* Mn3CuC (R-3m, rhombohedral): PBE net magnetic moment 1.38 μB/atom